We ran N12 on a neutral vacancy on the palladium sublattice (4-fold site) in RbPd2F5 (rubidium palladium fluoride) in Imma, no. 74 (pure-element reservoirs, 32-atom supercell) (remark: doubtful: it includes the strain energy of another functional's geometry) and found that its ΔE_f is 0.07 eV.
When a neutral Se vacancy (site 2 of 2) in Cd6SSe2Te3 in Cm (36-atom cell) is calculated with HSE06, the calculated maximum gap around the Fermi energy is 1.529 eV and the calculated energy of the lowest unoccupied state relative to the highest occupied state is 1.529 eV.
We ran HSE06 on tellurium at the antimony position in Li4K2AsSb in Pmm2, no. 25 (1/4 substitution) and found that its calculated maximum gap around the Fermi energy is 1.151 eV and its calculated energy of the lowest unoccupied state relative to the highest occupied state is 0.000 eV.
When the Mn-Ni-Al compound MnNi6Al in P4/mmm, no. 123 is calculated with MGGAC, the DOS within ~0.4 eV of E_F is 0.548 states/eV per atom, the electron spin polarization in an energy window around E_F is -33.52 % and the highest spin magnetic moment among all atomic sites is 3.689 Bohr magnetons.